Calculated properties

Compound & Space group & System & Method & Remark & Result \\
\hline
wurtzite GaN & P63mc & Ca on Ga's site next to P on N's site, net spin 1 μB at charge +2 and 0 μB at charge +1, in a metastable form at charge +1 & r2SCAN & it has rearranged away from the named sites; one charge is never the lowest (negative U); such energies were too low in their lab check & E$_{em}$ for electron capture at q = +2 (vertical, if radiative) 1.42 eV; vertical absorption energy for exciting a valence band electron to the defect at charge +2 0.95 eV \\
monoclinic Al$_{7}$BN$_{8}$ & Cm, monoclinic & interstitial Ta, alloy with an ordered atomic arrangement & r2SCAN & the guest may have taken a host atom's site & nearest-neighbour Ta–N distance, charge state +3 1.95 angstrom; nearest-neighbour Ta–N distance, charge state +2 2.05 angstrom \\
aqueous Ge-Si scission with OH⁻ as the etching species (GeH$_{2}$(SiH$_{3}$)-SiH$_{3}$ cluster for SiGe) & - & direct reaction in 1 M etchant without forming an adduct, 6 extra explicit solvent waters & r²SCAN-D4/SMD//B3LYP-D4 & this method missed its lab check; ωB97M-V's barriers for Ge and SiGe are far above those from measured etch rates & activation free energy at 25 °C (largest rise from the reactants or any earlier minimum) 127.7 kJ/mol; log10 of the pseudo-first-order Eyring rate constant per bond in s⁻¹ at 25 °C and 1 mol/L etchant -9.6 \\
amorphous In-Ga-Zn-O (In:Ga:Zn = 2:1:2) & - & nearest metal to an H on metal at an O vacancy holding one H (charge +1) & LAK ΔSCF on r²SCAN geometries & not checked against measurements; a learned potential made the glass; without the cell's charged background, about 0.2 eV higher per unit of positive charge; some sites include a lasting rearrangement of the glass & mean Ga 2p core-level binding-energy shift over 9 Ga sites (relative to the Ga mean in the defect-free film) 0.34 eV; ΔE$_{B}$(Ga 2p) relative to the Ga average in the defect-free film (minimum of 9 Ga sites) 0.11 eV; highest gallium 2p binding-energy shift among the 9 sites occupied by gallium, with that element's mean in the defect-free film taken as zero 0.51 eV; mean In 3d core-level binding-energy shift over 4 In sites (relative to the In mean in the defect-free film) 0.08 eV; ΔE$_{B}$(In 3d) relative to the In average in the defect-free film (minimum of 4 In sites) -0.14 eV; highest indium 3d binding-energy shift among the 4 sites occupied by indium, with that element's mean in the defect-free film taken as zero 0.31 eV \\